Cu$_2$Nb$_8$O$_{21}$ [C2/m], conduction-band electrons / r2SCAN+SOC (remark: The undoped crystal's own electrons and holes change the coefficient by 10 μV/K or more up to 10¹⁹ per cm³ at 900 K, and the second set's often at heavier doping and lower temperature too. Those values hang on the gap, and on giving electrons and holes the same relaxation time. r2SCAN usually makes a gap too narrow. HSE06 gives these bands a gap of 2.09 eV) / Seebeck coefficient at 300 K (doping 1e+18 per cm³) -656 μV/K / Seebeck coefficient at 300 K (doping 1e+19 per cm³) -458 μV/K / Seebeck coefficient at 300 K (doping 1e+20 per cm³) -262 μV/K / Seebeck coefficient at 300 K (doping 1e+21 per cm³) -76 μV/K
Cu$_2$InAlSe$_2$S$_2$ [P1], holes / r2SCAN+SOC (remark: The undoped crystal's own electrons and holes change the coefficient by 10 μV/K or more up to 10¹⁸ per cm³ at 900 K, and the second set's often at heavier doping and lower temperature too. Those values hang on the gap, and on giving electrons and holes the same relaxation time. r2SCAN usually makes a gap too narrow. HSE06 gives these bands a gap of 1.71 eV) / Seebeck coefficient at 600 K (doping 1e+18 per cm³) 696 μV/K / Seebeck coefficient at 600 K (doping 1e+19 per cm³) 498 μV/K / Seebeck coefficient at 600 K (doping 1e+20 per cm³) 308 μV/K / Seebeck coefficient at 600 K (doping 1e+21 per cm³) 153 μV/K
BaInTaO$_5$ [C2/c], conduction-band electrons / HSE06+SOC / Seebeck coefficient at 300 K (doping 1e+18 per cm³) -399 μV/K / Seebeck coefficient at 300 K (doping 1e+19 per cm³) -209 μV/K / Seebeck coefficient at 300 K (doping 1e+20 per cm³) -67 μV/K
Ba$_3$CaSi$_2$ [Ibam], temperature: 600 K / r²SCAN / lattice thermal conductivity within one 100 nm grain (a) 0.40 W/(m K) / lattice thermal conductivity within one 100 nm grain (b) 0.44 W/(m K) / lattice thermal conductivity within one 100 nm grain (c) 0.68 W/(m K)